{"formula": "hexagonal Ti2Se", "sg": "P63/mmc", "xc": "PET-MAD-S 1.6 (machine-learned potential)", "incompressibility [GPa]": 114}